{"formula": "bond scission of adsorbed CH2N that gives HCN* and H* on cobalt (0001)", "xc": "rev-vdW-DF2", "C-H distance in the transition state (breaking bond) [Å]": 1.55, "magnitude of the transition state's imaginary frequency (rigid slab) [cm-1]": 853, "net Bader charge on the adsorbate in the transition state [e]": -0.84, "zero-point correction to the forward barrier [eV]": -0.17}
{"formula": "gaseous In(NMe3)", "case": "name: (trimethylamine)indium", "xc": "CCSD(T)//ωB97X-D3(BJ)", "remark": "not checked against measurements", "vertical ionization energy [eV]": 4.75, "adiabatic ionization energy [eV]": 4.71}
{"formula": "amorphous InGaZnO4 of low density (4.75 g/cm³)", "case": "Zn atom (bonded to 3 O; to 4 O without the defect; 3.26 Å from the defect) at an O vacancy holding two H (charge +2; as one H on metal and a hydroxyl; the missing O was bonded to 2 In and 1 Zn; nearest metals In at 2.0 Å, Zn at 2.5 Å, Zn at 2.8 Å, Zn at 3.7 Å and Ga at 4.0 Å)", "xc": "LAK on r2SCAN geometries", "remark": "such values missed their lab check; a learned potential made the glass; includes a lasting rearrangement of the glass", "quadrupole coupling C_Q of ⁶⁷Zn [MHz]": 51.7}
{"formula": "CrF⁻ formation by electron attachment to gas-phase CrOF with loss of a neutral oxygen atom", "xc": "CCSD(T)//ωB97X-D3(BJ)", "remark": "not checked against measurements; some of this molecule's thresholds have a large triples correction", "thermochemical threshold energy at 0 K [eV]": 4.41}
{"formula": "SiHCl2/MoSi2(112) adsorption system (tetragonal phase, Si-terminated, 16.9 Si/nm² preadsorbed)", "case": "supercell area of 1.24 nm²", "xc": "rev-vdW-DF2", "remark": "this method missed its lab check on clean surfaces; the surface itself rearranges; the layer rearranges into a lower form than its reference; the layer has a lower arrangement that the search missed", "formation energy (against HCl(g), SiH4(g) and H2(g)) [eV]": -2.61}
{"formula": "A-type La2O3", "case": "point defect C_La, charge +3, spin 1, about C1 symmetry, nucleus: O with 5 La at 2.58 to 2.81 Å and 3 O at 2.73 to 2.92 Å, 4.26 Å from the atom with the most spin", "xc": "r2SCAN on HSE06 geometries", "remark": "a lower, rearranged state exists; not fully relaxed; in a test radical the isotropic part was over 25% off the all-electron value", "isotropic ¹⁷O hyperfine coupling a [MHz]": -46.6, "axial ¹⁷O hyperfine coupling b (A∥ = a + 2b) [MHz]": -60.2}
{"formula": "adsorbed CH3 on CoSi(100) (mixed Co/Si termination, O precoverage 7.7 nm⁻²)", "case": "supercell area of 1.17 nm²", "xc": "optB88-vdW//rev-vdW-DF2", "remark": "the same calculation in rev-vdW-DF2 missed its lab check on clean surfaces; the surface itself rearranges; the layer rearranges into a lower form than its reference; the layer has a lower arrangement that the search missed", "adsorption energy (negative if bound) [eV]": -2.57, "change in adsorption energy from the clean surface (positive if weaker) [eV]": -0.33}
{"formula": "amorphous Ta2O5 with 4.7 OH/nm²", "case": "H2O adsorbed on a full inhibitor layer of acetic acid (bound by AcOH + OH* → C2H3O2* + H2O; 3.9 per nm²), surface cell area 1.27 nm²", "xc": "transition-state theory on ωB97M-V//r2SCAN+rVV10", "remark": "r2SCAN+rVV10 missed its lab check on layers' densities and losses; includes a rearrangement of the surface; one patch of a glass that a learned potential made; the reference surface relaxed to a lower form; the slab has a lower form", "Arrhenius activation energy of molecular desorption (250 °C) [eV]": 0.95, "log10 of the rate constant of molecular desorption in s⁻¹ (150 °C)": 6.0, "log10 of the rate constant of molecular desorption in s⁻¹ (250 °C)": 8.1, "log10 of the rate constant of molecular desorption in s⁻¹ (350 °C)": 9.6, "log10 of the rate constant of molecular desorption in s⁻¹ (450 °C)": 10.6}
{"formula": "La2Pd2In", "sg": "P4/mbm", "case": "r2SCAN structure", "xc": "HSE06 + Boltzmann transport with a constant mean free path", "remark": "not checked against measurements", "transverse orbital magnetoresistance Δρ/ρ (averaged over three axes, with field times mean free path at 100 T nm) [%]": 4.1, "transverse orbital magnetoresistance Δρ/ρ (averaged over three axes, with field times mean free path at 1000 T nm) [%]": 81, "longitudinal orbital magnetoresistance Δρ/ρ (averaged over three axes, with field times mean free path at 100 T nm) [%]": 1.6, "longitudinal orbital magnetoresistance Δρ/ρ (averaged over three axes, with field times mean free path at 1000 T nm) [%]": 24}
{"formula": "alpha-quartz SiO2", "case": "(C_O–K_i) defect complex, q = +1, point group C1", "xc": "RPBE at r2SCAN's lattice", "mean distance from C to 2 Si neighbours (for the defect's C) [Å]": 1.825}
{"formula": "gaseous NbOF", "case": "name: fluorooxoniobium", "xc": "ωB97X-D3(BJ)", "zero-point energy [eV]": 0.117}
{"formula": "the reaction CH2NH* → CH2N* + H* on Al/Co-terminated CoAl(110)", "xc": "harmonic transition-state theory on RPBE//rev-vdW-DF2", "log10 of the forward rate constant in s⁻¹ (200 °C)": 7.2, "log10 of the forward rate constant in s⁻¹ (300 °C)": 8.3, "log10 of the forward rate constant in s⁻¹ (400 °C)": 9.1, "log10 of the backward rate constant in s⁻¹ (300 °C, per site at unit coverages)": 2.1, "log10 of the reaction probability per collision from the gas (300 °C)": -0.4}
{"formula": "O_i defect in amorphous In-Ga oxide, cation ratio In:Ga = 1:5", "case": "charge -2, as an oxide ion, with O bonded to Ga at 1.84 Å, Ga at 1.99 Å, Ga at 2.02 Å, Ga at 2.08 Å", "xc": "r²SCAN", "remark": "a learned potential made the glass", "highest harmonic wavenumber of the defect's atoms, with the host held [cm-1]": 666, "Bader charge of that O [e]": -1.34}
{"formula": "rutile TiO2 with 1 Zr for Ti in 8 formula units", "case": "(101) film clamped to the lattice of SnO2, space group P1", "xc": "r2SCAN+rVV10", "remark": "not checked against measurements; for one orientation of the dopants", "mean bond length of Ti [Å]": 1.951, "shortest bond of Ti [Å]": 1.852, "effective coordination number of Ti": 5.4, "largest displacement of Ti from its ideal site [Å]": 0.24, "mean bond length of Zr [Å]": 2.095, "shortest bond of Zr [Å]": 2.056}
{"formula": "single In-for-Al substitution in the surface plane of RhAl(110) with mixed Al/Rh termination", "xc": "rev-vdW-DF2", "remark": "this method missed its lab check on pure metals", "substitution energy (In taken from gaseous InH3 minus 3/2 H2, Al returned to solid Al) [eV]": -1.75, "segregation energy (from the like site 4.3 Å deep, negative if this site is favored) [eV]": -1.63}
{"formula": "hexagonal Ti3SiC2", "sg": "P6_3/mmc", "case": "cobalt diffusing by the vacancy mechanism, replacing silicon, with a silicon-site vacancy as its partner", "xc": "RPBE on r2SCAN geometries", "remark": "the same calculation in r2SCAN missed its lab check; a lower path may be missing; diffusion in real samples may be far faster", "activation energy of diffusion with equilibrium vacancies (against bulk Si) [eV]": 2.64}